We ran r2SCAN on a random substitutional alloy of LaCu₀.₅Rh₀.₅Ge₂ [No. 63] and found that its mean first-shell distance R for Cu–Ge pairs is 2.48 Å and its mean first-shell distance R for Rh–Ge pairs is 2.47 Å. We ran r²SCAN+U on a random alloy of Ni0.375Mg0.625WO4 [P2/c] and found that its mean first-shell distance R for Ni–O pairs is 2.07 Å and its mean first-shell distance R for Mg–O pairs is 2.09 Å. We ran r2SCAN on a random substitutional alloy of CuAlSSe [No. 122] and found that its mean first-shell distance R for Cu–S pairs is 2.30 Å, its mean first-shell distance R for Cu–Se pairs is 2.43 Å, its mean first-shell distance R for Al–S pairs is 2.28 Å and its mean first-shell distance R for Al–Se pairs is 2.39 Å. When a random substitutional alloy of Y₀.₅La₀.₅OF [No. 129] is calculated with r2SCAN, the mean first-shell distance R for Y–O pairs is 2.26 Å, the mean first-shell distance R for Y–F pairs is 2.53 Å, the mean first-shell distance R for La–O pairs is 2.37 Å and the mean first-shell distance R for La–F pairs is 2.60 Å. When a random alloy of La3Ir0.25Ta0.75O7 [Cmcm] is calculated with r2SCAN, the mean first-shell distance R for Ir–O pairs is 1.98 Å and the mean first-shell distance R for Ta–O pairs is 2.00 Å. We ran r2SCAN on a random substitutional alloy of La₂MgRh₀.₂₅Ti₀.₇₅O₆ [No. 14] and found that its mean first-shell distance R for Rh–O pairs is 2.00 Å and its mean first-shell distance R for Ti–O pairs is 1.96 Å. When a random substitutional alloy of Cu₀.₅Ag₀.₅InTe₂ [No. 122] is calculated with r²SCAN+rVV10, the mean first-shell distance R for Cu–Te pairs is 2.58 Å and the mean first-shell distance R for Ag–Te pairs is 2.76 Å. When a random substitutional alloy of CaV₀.₅Al₁.₅O₄ [No. 62] is calculated with r²SCAN+U, the mean first-shell distance R for V–O pairs is 2.02 Å and the mean first-shell distance R for Al–O pairs is 1.95 Å.